AlAs4Ga6N3 [Imm2], +2.25% shear strain between [010] and [001] by r²SCAN => energy relative to the unstrained cell 1.917 meV/atom, shear stress 1.590 GPa